Mo₃Zr₂Si₄(010) surface [P2₁/c], 13.4 Å thick film; TASK; computed band gap: 0.00 eV
zinc monoxide(001) surface [Pnma], 10.4 Å thick film; HSEsol; electron affinity: 3.64 eV [experimental value: ZnO (P63mc): electron affinity 4.2 eV (approximate value)]